Q: What does r²SCAN+rVV10 give for Ba2Ag3Sb5 (C2/c)?
A: The average partial charge on barium by Bader partitioning is 1.34 e, the average partial charge on silver by Bader partitioning is -0.27 e and the average partial charge on antimony by Bader partitioning is -0.38 e.